Calculated properties

crystal	space group	case	theory	remark	substitution energy [eV]
ordered SnS$_{0.8}$Se$_{1.2}$	#156	point defect Sb$_{\mathrm{Sn}}$ (site 4 of 5), 1 of 15 replaced	HSE06+D3(BJ)	doubtful: it includes the strain energy of another functional's geometry	1.18
BaGa3Al4	P4/mmm	Ge substituting for Ga (8-fold site), 1 in 24	r²SCAN	-	0.30
Sc$_2$AlN$_3$	#59	point defect In$_{\mathrm{Sc}}$ (site 2 of 2), 1 of 16 replaced	r2SCAN+rVV10+SOC	-	4.86
YNiSn	#157	point defect In$_{\mathrm{Sn}}$, 1 of 9 replaced	OFR2	doubtful: it includes the strain energy of another functional's geometry	0.43
La2PdCu3As4	C222	Au substituting for Cu (4-fold site), 1 in 9	HSE	-	0.33
TiRuPtAl	#99	point defect Nb$_{\mathrm{Ti}}$, 1 of 8 replaced	GGA-PBEsol	-	1.40
La$_2$Au$_3$AgSi$_4$	#115	point defect Pd$_{\mathrm{Au}}$ (5-fold site), 1 of 12 replaced	PET-MAD-S 1.6 (machine-learned potential)	-	-0.89
CrB-type ScSi	#63	point defect Be$_{\mathrm{Si}}$, 1 of 14 replaced	HSE	doubtful: it includes the strain energy of another functional's geometry	1.16
FePt$_6$Cu	#123	point defect Zn$_{\mathrm{Cu}}$, 1 of 4 replaced	GGA-PBEsol	-	-0.90
Y$_6$As$_5$S	#12	point defect Gd$_{\mathrm{Y}}$ (site 2 of 2), 1 of 18 replaced	HSE	doubtful: it includes the strain energy of another functional's geometry	0.20
NbNiSn	P63/mmc	In substituting for Sn, 1 in 12	GGA-PBEsol	-	0.43
anti-Th3P4-type Gd$_4$Sb$_3$	-	point defect Sr$_{\mathrm{Gd}}$, 1 of 16 replaced	r²SCAN	doubtful: it includes the strain energy of another functional's geometry	0.22